First-principles data

Ag<sub>4</sub>TiSe<sub>4</sub> (I-42m) by GW (G0W0@r2SCAN) → calculated maximum gap around the Fermi energy 1.673 eV, calculated occupied-unoccupied gap 1.673 eV